Computed values

With PET-MAD-S 1.6 (machine-learned potential), we obtain for Lu₂BaAs₂ in #139 an isotropic shear modulus μ (Hill approximation) of 13.86 GPa, a Hill Young's modulus EH of 37.28 GPa, a c11 of 63.70 GPa, a c12 of 27.95 GPa, a c13 of 26.52 GPa and a c33 of 71.77 GPa.